Computed values

beta-Ga$_2$O$_3$ (C2/m, monoclinic), substitutional As impurity at the O site, 4i site, CN = 3 (Ga), mean d = 1.87 Å / HSE06 (remark: an unsure finite-size correction; the host's gap may be too narrow; not checked against measurements) / (5+/1+) CTL above the VBM 2.18 eV / (5+/1+) CTL below the CBM 2.05 eV
a-In-Ga-Zn-O (In:Ga:Zn = 4:2:3) containing an H_i defect, H in a hydroxyl, charge state q = -1, hydroxyl O attached to Ga at 1.87 Å and to Zn at 1.96 Å, next O 1.67 Å from this H / r2SCAN (remark: a learned potential made the glass; this method's wavenumbers just missed their lab check) / harmonic vibrational frequency of the O-H stretch 3032 cm^-1 / interatomic distance of the O–H bond 0.999 Å / Bader net charge on hydrogen 0.63 e